optB88-vdW//rev-vdW-DF2 run on reaction RuCp(CO)* → Ru(Cp)* + CO* on Ru(10-15) (remark: the same calculation in rev-vdW-DF2 missed its lab check) finished: activation barrier from the adsorbed reactant = 0.28 eV
r2SCAN run on non-crystalline InGaZnO4 formed by cooling at 270 kelvin per picosecond, O atom (bonded to 1 Ga and 2 Zn; to 1 In, 1 Ga and 2 Zn without the defect; 2.08 Å from the defect) at interstitial H (charge -1; as a hydroxyl; nearest metals Zn at 2.5 Å, Ga at 2.8 Å, In at 2.9 Å, Zn at 3.0 Å and Ga at 3.1 Å) (remark: such values missed their lab check; a learned potential made the glass; metals trap two of the electrons, and in HSE06 such forms are almost never as stable as charge +1; includes a lasting rearrangement of the glass) finished: quadrupole coupling C_Q of ¹⁷O = -4.04 MHz, field-gradient asymmetry η = 0.89
HSE06 run on a Ga dangling bond (backed by three N) near the interface of Al2O3 on Al0.25Ga0.75N(0001), 0.8 Å into the Al0.25Ga0.75N from interface 1, the Ga face, (0001), of Al0.25Ga0.75N against Al2O3 (remark: one site in one model; this method failed its lab check on Si and SiC) finished: effective correlation energy U (charge 0) = 0.42 eV
ωB97M-V//ωB97X-D3(BJ) run on gaseous FeF2(CO)2, name: dicarbonyldifluoroiron (remark: not checked against measurements; spin-contaminated) finished: vertical electron affinity = 0.58 eV
rev-vdW-DF2 run on Mo(C6H6)(CO)* fragmentation step giving Mo(C6H6)* + CO* on an Mo(110) slab (remark: this method puts whole depositions too far uphill; close to its periodic image, so may depend on the cell's size) finished: reaction energy (each species adsorbed separately) = 0.62 eV
PBEsol ΔSCF on r2SCAN+rVV10 geometries run on bare (100)-oriented silicon surface with asymmetric dimers in a primitive (2×2) pattern, Si atom (in C3H10NSi; bonded to N and 3 C) of reacted SiMe3(NHSiMe3) (split into C3H9Si (on Si) and C3H10NSi (on Si)), surface concentration Γ = 0.85 nm⁻² (remark: not checked against measurements; other products may be lower) finished: core-level Si 2p3/2 binding-energy shift (relative to Si bonded to N and 3 C in gaseous SiMe3(NHSiMe3)) = -0.54 eV
LDA run on tetragonal P42/nmc Hf0.5Zr0.5O2 with Sn substituting 6.25% of the cations, cell and ions relaxed to zero stress, single Hf15Zr15Sn2O64 SQS cell (remark: not checked against measurements) finished: shortest edge of the pseudocubic cell = 5.020 Å, middle edge of the pseudocubic cell = 5.021 Å, longest edge of the pseudocubic cell = 5.120 Å
ωB97M-V//ωB97X-D3(BJ) run on the gas-phase dissociative ionization e⁻ + AlBrI2 → AlI2⁺ + Br + 2 e⁻ (remark: not checked against measurements) finished: thermochemical threshold energy at 0 K = 11.24 eV
RPBE on rescaled rev-vdW-DF2 geometries run on single Ti-for-Rh substitution in the uppermost atomic plane of Rh(110) (remark: the same calculation in rev-vdW-DF2 missed its lab check on pure metals) finished: substitution energy (Ti taken from solid Ti, Rh returned to solid Rh) = -2.26 eV, segregation energy (from the like site 5.2 Å deep, negative if this site is favored) = 0.17 eV
r2SCAN+rVV10 run on XeF2 adsorbed on Ge(100)-(2×1), with one Cl on each dimer atom, coverage 0.78 per nm², intact (remark: not checked against measurements; at best metastable, as a reacted form is lower in r2SCAN+rVV10) finished: adsorption energy (negative if bound) = -0.49 eV
LAK on r2SCAN geometries run on amorphous gallium zinc oxide with an atomic Ga:Zn ratio of 1:5, O atom (bonded to 1 Ga and 3 Zn; 3.12 Å from the defect) at interstitial H (charge -1; as H on metal; nearest metals Zn at 1.6 Å, Zn at 1.7 Å, Zn at 2.2 Å, Zn at 2.8 Å and Zn at 3.2 Å) (remark: such values missed their lab check; a learned potential made the glass; usually not the lowest form at this charge; includes a lasting rearrangement of the glass) finished: quadrupole coupling C_Q of ¹⁷O = 1.22 MHz
rev-vdW-DF2 with HSE06 band edges run on InP (indium phosphide), S substituting for P (S(P)), atoms exchanged with reservoirs of the pure elements (remark: not checked against measurements) finished: formation energy with Fermi level in mid gap = -0.71 eV, most stable charge with Fermi level in mid gap = 1 e
r2SCAN+rVV10 run on single Ir atom on free-standing monolayer 1H-MoSe2 with one Se of the top layer substituted by O (remark: not checked against measurements; a trap on the path costs more to leave; from below, a trap on the path costs more to leave) finished: barrier to pass through the sheet from where it lands (from above) = 0.75 eV, barrier to pass through the sheet from where it lands (from below) = 1.07 eV
HSE06-D3(BJ)//r2SCAN+rVV10 run on a-Si3N4 with 4.3 NH2/nm² and 4.3 NH/nm², reaction [C2H3O2]* + RuCpEt(CO)2 → [C2H3O2]Ru(C5H5)Et(CO)* + CO (RuCpEt(CO)2 = dicarbonyl(cyclopentadienyl)(ethyl)ruthenium) at a full inhibitor layer of acetic acid (bound by AcOH + NH2* → C2H3O2* + NH3; 4.3 per nm²), less one molecule per cell,, 1.16 nm² surface unit cell (remark: not checked against measurements; its edge-sharing tetrahedra may be unusually reactive; one patch of a glass that a learned potential made; the slab has a lower form) finished: reaction energy (from the separated reactants to the adsorbed products) = 1.01 eV, reaction energy (from the separated reactants to the separated products) = 1.28 eV
r2SCAN run on (012) twin–matrix interface in NiSi (structure type MnP) finished: shortest Ni-Ni distance = 2.42 Å, shortest Ni-Si distance = 2.24 Å, shortest Si-Si distance = 2.45 Å
optB88-vdW//rev-vdW-DF2 run on an adlayer of atomic C on Al/Ir-terminated IrAl(110), 1.02 nm² cell (remark: not checked against measurements; the surface itself rearranges; at best metastable in rev-vdW-DF2) finished: mean formation energy per adsorbate (7.8 per nm², against CH4(g) and H2(g)) = 3.03 eV
HSE06 run on V_As centre in the near-interface region of Al2O3 on cation-terminated In0.5Ga0.5As(001), in In0.5Ga0.5As, 1.9 Å from Al2O3/In0.5Ga0.5As interface 2, lower cation-terminated In0.5Ga0.5As(001) face, site coordinated by 2 Ga and 2 In (remark: one site in one model; includes a wider rearrangement of the stack; this method missed its lab check) finished: effective correlation energy U (charge 0) = -0.17 eV, effective correlation energy U (charge -1) = 1.03 eV
r2SCAN run on 4H-SiC (P63mc), N migration by the vacancy mechanism, path: the lowest for long-range travel within one plane, on C's site, paired with a vacancy of C, charge -1 (remark: not checked against measurements) finished: migration barrier = 3.83 eV
RPBE//rev-vdW-DF2 run on CH3C adsorbed on Mo/Si-terminated tetragonal MoSi2(110) (remark: the same calculation in rev-vdW-DF2 missed its lab check) finished: formation energy (against CH4(g) and H2(g)) = 1.59 eV
HSE06 ΔSCF on r2SCAN geometries run on a-InGaZnO (In:Ga:Zn = 1:3:2), Ga atom (neighbours O at 1.90, 1.95, 1.98 and 2.03 Å; H at 1.69 Å; nearest metal Zn at 2.82 Å; 1.69 Å from the defect) at an O vacancy holding one H (charge -1; as H on metal; the missing O was bonded to 1 Ga and 3 Zn; nearest metals Ga at 1.6 Å, Zn at 1.6 Å, Ga at 2.0 Å, Ga at 3.2 Å and Ga at 3.3 Å) (remark: not checked against measurements; a learned potential made the glass; it may ionize in a larger cell; metals trap two of the electrons, and in HSE06 such forms are almost never as stable as charge +1; without the cell's charged background, about 0.2 eV higher per unit of positive charge) finished: core-level Ga 2p binding-energy shift (relative to its element's mean in the defect-free film) = 0.00 eV
one-shot HSE06 on r2SCAN+rVV10 orbitals and geometries run on a free-standing (-201) film of 10 cation layers cut from θ (C2/m) Al2O3, indexed on a 11.8 × 2.9 × 5.6 Å cell, bare (remark: not checked against measurements; the k-mesh can miss a band edge) finished: ionisation energy (mean of both faces) = 8.82 eV, electron affinity (mean of both faces) = 2.65 eV, calculated band gap (counting any surface states) = 6.2 eV
optB88-vdW//r2SCAN+rVV10 run on clean (110) surface of tungsten, reaction MoF6 → MoF5* + F* at a full inhibitor layer of bis(dimethylamino)dimethylsilane (bound by SiMe2(NMe2)2 → SiC4H12N* + C2H6N*; 1.3 per nm²), 1.48 nm² surface unit cell (remark: not checked against measurements; other bonds change too; the inhibitors move aside, over an unknown barrier) finished: reaction energy (from the separated reactants to the adsorbed products) = -3.79 eV
r2SCAN + Boltzmann transport run on Mo3B2 (P4/mbm, no. 127) (remark: this method missed its lab check) finished: phonon-limited resistivity at 373 K (along a) = 25.1 μΩ cm, phonon-limited resistivity at 373 K (along c) = 36.8 μΩ cm, phonon-limited resistivity at 373 K (averaged over directions) = 28.0 μΩ cm
LAK on r2SCAN geometries run on Si (Fd-3m) with Sn on 1.85% of the Si sites (9.2×10²⁰ cm⁻³), periodic array of neutral dopants, at the undoped r2SCAN lattice, no spin-orbit coupling (remark: not checked against measurements) finished: calculated band gap of the undoped host = 1.136 eV, calculated gap between the doped cell's filled and empty bands (at the sampled k-points) = 1.066 eV
LAK on r2SCAN geometries run on amorphous In-Zn oxide (In:Zn = 1:1), O atom (bonded to 2 In and 2 Zn; 2.54 Å from the defect) at an O vacancy holding one H (charge +1; as H on metal; the missing O was bonded to 4 In; nearest metals In at 2.1 Å, In at 2.2 Å, In at 2.2 Å, In at 2.4 Å and Zn at 3.5 Å) (remark: such values missed their lab check; a learned potential made the glass) finished: quadrupole coupling C_Q of ¹⁷O = -1.73 MHz
r2SCAN with HSE06 band edges + a polaron self-interaction correction run on fluorite ceria, F substituting for O (F(O)) (remark: r2SCAN misplaces the host's 4f levels; the host's gap may be too narrow; this method missed its lab check) finished: transition level above valence band (+1/0) = 3.17 eV, transition level below conduction band (+1/0) = 0.45 eV
RPBE//rev-vdW-DF2 run on an adlayer of CO on Al-terminated θ-CuAl2(001), 1.46 nm² cell (remark: not checked against measurements; the surface itself rearranges; at best metastable in rev-vdW-DF2; lies above a mixture of thinner and denser layers in rev-vdW-DF2) finished: mean adsorption energy per adsorbate (negative if bound) (8.2 per nm²) = -0.09 eV, mean adsorption energy per adsorbate (negative if bound) (13.7 per nm²) = 0.00 eV
ωB97M-V//ωB97X-D3(BJ) run on gas-phase DEA pathway from Ta(SiH3)F4 to the fragment anion SiH3⁻ and its neutral counterpart TaF4 (remark: not checked against measurements) finished: thermochemical threshold energy at 0 K = 0.87 eV
rev-vdW-DF2 run on adsorbed CHNH2 on ε-TaN(10-11) (N termination) finished: net Bader charge on the adsorbate = -0.75 e, work function change on adsorption (one adsorbate per 1.12 nm²) = -0.56 eV, highest harmonic wavenumber of the adsorbate = 3412 cm-1
B2GP-PLYP-D3(BJ)//ωB97X-D3(BJ) run on gaseous VH2, name: vanadium dihydride (remark: not checked against measurements; an electronic state is unsure) finished: adiabatic ionization energy (the cation is rearranged) = 6.62 eV
RPBE//r2SCAN+rVV10 run on MgF2(110), reaction Mg(HCOO)* + F* → Mg vacancy + MgF(HCOO)(g) at a top Mg atom (originally bonded to 5 F), 1.58 nm² cell (remark: not checked against measurements) finished: desorption energy of the etch product = 3.95 eV
PBEsol run on rs-MgO (16-f.u. supercell, 8 Mg replaced with Ca), single SQS realization, relaxed to zero stress then held at constant strain, P1 symmetry, a ≤ b ≤ c in the pseudocubic frame, monodomain state at 0 K (remark: the same calculation in r2SCAN+rVV10 missed its lab check; r2SCAN+rVV10 misses the rise in permittivity seen in real (Be,Mg)O films) finished: mean static permittivity = 24.4, static permittivity along a = 27.5, static permittivity along b = 22.2, static permittivity along c = 23.6